{"compound": "H-terminated Si(100)-(2×1) with one H per dimer atom", "system": "reaction Si-H* + SiH3(NMe2) → Si-SiH3* + HNMe2 (ligand exchange on a hydrogen-ended surface), 1.18 nm² surface cell", "method": "r2SCAN+rVV10", "remark": "its k-points omit Γ, so the gap may be too wide", "E_HOMO − E_vac of the slab before the reaction step [eV]": -5.25, "vacuum-aligned lowest empty level of the slab before the surface reaction [eV]": -3.56, "post-reaction HOMO level of the slab relative to E_vac (any gaseous by-product removed) [eV]": -5.27}